formula  case  theory  lattice constant a [Å]  mean distance from the doped site to its 6 nearest neighbours [Å]  change in volume per atom [%]
rock salt NbC  B_C, 1 of 16 replaced  DFT-PBEsol  4.455  2.250  0.524